DFT results

| formula | symmetry | method | remark | offset of the lowest direct bandgap above the fundamental bandgap in one-shot GW before excitonic corrections [eV] |
|---|---|---|---|---|
| ordered Sn₀.₅Ge₀.₅O₂ | Cmmm, orthorhombic | G0W0@r2SCAN | - | 0.00 |
| NbTaLi₂O₆ | R3, rhombohedral | G0W0@r2SCAN | - | 0.04 |
| Tm₂BaO₄ | Pnma, orthorhombic | G0W0@r2SCAN | 4f levels left out | 0.00 |
| NaRbSe₂O₇ | P-1, triclinic | G0W0@r2SCAN | - | 0.05 |
| W₂Ba₃O₉ | R-3c, rhombohedral | G0W0@r2SCAN | - | 0.04 |
| MgCd2S3 | Cmc21 | G0W0@r2SCAN | - | 0.00 |
| Nd₂NCl₂F | Ibam, orthorhombic | G0W0@r2SCAN | 4f levels left out | 0.12 |
| Al₃Ca₃N₅ | P-1, triclinic | G0W0@r2SCAN | - | 0.12 |